When the Bi_{Ge} defect (next to 2 Ge and 2 Si) in Sn2SiGe3 in Pmm2 (1 in every 12 substituted) is calculated with DFT (r2SCAN), the electronic DOS in a window of about ±0.4 eV centered on the Fermi energy is 0.186 states/eV per atom.

We ran SOGGA11 on HfTi5AlC3 in R3m and found that its electronic DOS in a window of about ±0.4 eV centered on the Fermi energy is 0.522 states/eV per atom.

When the F_{O} defect in BaSrHfNbO6 in F-43m (1 in every 24 substituted) is calculated with DFT-PBEsol, the electronic DOS in a window of about ±0.4 eV centered on the Fermi energy is 0.268 states/eV per atom.

When Nb5V3C3N5 in P3m1 is calculated with MS-PBEl, the electronic DOS in a window of about ±0.4 eV centered on the Fermi energy is 0.503 states/eV per atom.

We ran r2SCAN+SOC on the Ga_{Pd} (q = 0) defect in HfRuPdGa in I-4m2 (32-atom supercell) and found that its electronic DOS in a window of about ±0.4 eV centered on the Fermi energy is 0.388 states/eV per atom.

When a neutral Mg interstitial in Mg4ZnIn5 in P-1 (30-atom cell) is calculated with DFT (LDA) (remark: doubtful: a label or description may not fit the structure that was computed), the electronic DOS in a window of about ±0.4 eV centered on the Fermi energy is 0.376 states/eV per atom.

We ran MS-PBEl on Fe substituting for Ni in MgNi2P2 in I4/mmm (1 in 10) and found that its electronic DOS in a window of about ±0.4 eV centered on the Fermi energy is 0.441 states/eV per atom.

When the Ca_{Sr} defect in SrPtCu4 in P-6m2 (1 in every 6 substituted) is calculated with DFT (LDA), the electronic DOS in a window of about ±0.4 eV centered on the Fermi energy is 0.286 states/eV per atom.

When the Ag_{Y} (q = 0) defect in YAg5 in F-43m (24-atom supercell) is calculated with hybrid DFT (HSE06), the electronic DOS in a window of about ±0.4 eV centered on the Fermi energy is 0.382 states/eV per atom.

We ran DFT-PBEsol on the Vac_{Sc} (q = 0) defect (site 2 of 3) in Sc5Sb4Bi in Immm (30-atom supercell) and found that its electronic DOS in a window of about ±0.4 eV centered on the Fermi energy is 0.355 states/eV per atom.

We ran r2SCAN+rVV10 on the Vac_{Si} (q = 0) defect in Ni5Si3 in P63/mcm (32-atom supercell) (remark: doubtful: the average over energy may be far from the value at the Fermi level itself, and can even change the other way) and found that its electronic DOS in a window of about ±0.4 eV centered on the Fermi energy is 0.380 states/eV per atom.

When the Au_{Pt} defect (site 1 of 4) in Pt7In3 in P-1 (1 in every 21 substituted) is calculated with WC, the electronic DOS in a window of about ±0.4 eV centered on the Fermi energy is 0.503 states/eV per atom.